Computed values

formula, space group, method, largest local spin moment inside an integration sphere [μB]
trigonal Ir2 Ni1, No. 164, r²SCAN, 0.64